Simulation summary

Ta₂Nb₄As₃P₃ (Cm) by PBEsol => D(E) averaged from about 0.4 eV below to about 0.4 eV above EF 0.245 states/eV per atom
Ba₂UMnS₆ (Fm3̄m) by r2SCAN => ΔHf -1.8 eV per atom
vanadium pentafluoride (P4/n) by r²SCAN+D3(BJ) (remark: doubtful) => electron effective mass m* 9.06 m0
ordered SnS₀.₇₅Te₀.₂₅ (C2/m) by r2SCAN => average Sn-site bond length (6 nearest neighbors) 2.984 Å
CoCuBi (F4̄3m) by r2SCAN => mean atomic volume 20 Å³/atom
WMoRuNi (Pmm2), -0.8% uniaxial strain along [010] by PBEsol => mean atomic volume 14 Å³/atom
CuInSn (R3m) by PBEsol => mean atomic volume 21 Å³/atom
Cs2NaZnF6 (Fm-3m) by r2SCAN => shear modulus (VRH average) 20.35 GPa, isotropic Young's modulus in the Voigt–Reuss–Hill (VRH) scheme 52.65 GPa, ν_VRH 0.294, polycrystalline P-wave velocity 3.841 km/s, transverse elastic wave velocity in the polycrystal 2.076 km/s, elastic Debye temperature θD 271.1 K
IGZO (R3m) by r2SCAN => mean atomic volume 12 Å³/atom
Tl₃MnCl₅ (I4/mcm) by r2SCAN => density 5.413 g/cm³, ⟨dNN⟩ 2.732 Å, a 8.331 Å, length of lattice vector c 14.94 Å, mean first-shell distance ⟨R⟩ for the Tl site 3.394 Å
Ba4IrSe6 (R-3c) by HLE17 => D(E) averaged from about 0.4 eV below to about 0.4 eV above EF 0.805 states/eV per atom
Sc₄SiPS₂ (Fmmm) by r2SCAN (remark: doubtful: it includes the strain energy of another functional's geometry) => energy difference ΔE with respect to the I4̄m2 ordered configuration 14.04 meV atom⁻¹
CsRb2Ag3As2 (R-3m), -1.5% biaxial strain in the (0001) plane by r2SCAN => directionally averaged hole effective mass (harmonic mean) 0.632 m0, total energy per atom referenced to zero strain 1.704 meV atom⁻¹, average in-plane stress (tensile positive) -0.578 GPa
Fe₆Al₂O (Fm3̄m), all spins aligned parallel by AM05 => net spin moment 0.8 μB per atom
Nb₇Ge (Pm3̄) by PET-OMat-S (machine-learned potential) => polycrystalline P-wave velocity 5.351 km/s, transverse elastic wave velocity in the polycrystal 2.595 km/s, elastic Debye temperature θD 330.6 K
Mg2Ge2P3As (Amm2), P1 order with 50% unlike pairs by r2SCAN => density 3.249 g/cm³, ⟨dNN⟩ 2.371 Å, a 8.180 Å, b lattice parameter 7.987 Å, length of lattice vector c 11.32 Å
Hf2Zr2Se7Te (Pm), -1.5% uniaxial strain along [100] by rev-vdW-DF2 => mean atomic volume 25 Å³/atom
C₆H₉N₃S₂ (P2₁), at 1.5 gigapascals by DD-RSH-CAM => theoretical E_gap 3.9 eV
Cr₇Ga₃ (C2/m), under uniaxial strain of +4.5% in the [010] direction, other dimensions fixed by PBEsol (remark: doubtful) => D(E) averaged from about 0.2 eV below to about 0.2 eV above EF 0.432 states/eV per atom, spin polarization near the Fermi level -25.18 %, maximum atom-resolved spin moment 2.117 μB, total energy per atom referenced to zero strain 17.62 meV atom⁻¹, uniaxial stress σ (positive in tension) 9.856 GPa
Ba2Pb4TiO8 (I4/mmm) by LAK => theoretical smallest valence-to-conduction band gap at the same k-point 0.766 eV
Fe3PtCo4 (P4/mmm) by PBEsol => net spin moment 1.9 μB per atom
Sr2PtPd3Ga4 (P-4m2) by PET-OMat-S (machine-learned potential) => lowest ω_opt(Γ) (< 0 if imaginary) 47.43 cm^-1
Yb₂NiPdSb₂ (P4̄m2) by PBEsol (remark: doubtful: the cells may be in different spin or electronic states, so their differences needn't come from the stated change) => net spin moment 0.1 μB per atom
Cu₃CS₄ (I4̄2m), under uniaxial strain of +1% in the [001] direction, other dimensions fixed by PET-MAD-S 1.6 (machine-learned potential) => total energy per atom referenced to zero strain 0.648 meV atom⁻¹, uniaxial stress σ (positive in tension) 1.350 GPa
LaZr2Pd2 (I4/mmm) by PET-OMat-S (machine-learned potential) => lowest ω_opt(Γ) (< 0 if imaginary) 84.21 cm^-1
Au₄Ag₂In₃ (C2/m) by PET-OMAD-S (machine-learned potential) (remark: without LO-TO splitting) => highest optical phonon frequency at Γ 166 cm^-1
zinc-blende ZnPo by LDA => compression modulus 46 GPa
LiTaOsSn (F-43m) by MS0 => directionally averaged hole effective mass (harmonic mean) 0.475 m0
AuSb (P2₁/m) by LDA (remark: doubtful: it includes the strain energy of another functional's geometry) => ΔHf 0.0 eV per atom
chalcopyrite copper gallium diselenide (I4̄2d), under biaxial strain of +0.8% in the (110) plane by HSE06 => theoretical smallest valence-to-conduction band gap at the same k-point 1.381 eV, median energy of optical transitions 5.826 eV, total energy per atom referenced to zero strain 1.143 meV atom⁻¹, average in-plane stress (tensile positive) 0.975 GPa; vs experimental value: unstrained CuGaSe2 (I-42d): band gap = 1.68 eV (bulk)
Nd₂Ru₂Al (Immm), at 5 gigapascals by PBEsol+DMFT (remark: 4f levels left out) => theoretical E_gap 0.0 eV
sulfur dioxide (Aea2), at 0.5 gigapascals by rev-vdW-DF2 => theoretical smallest valence-to-conduction band gap at the same k-point 3.154 eV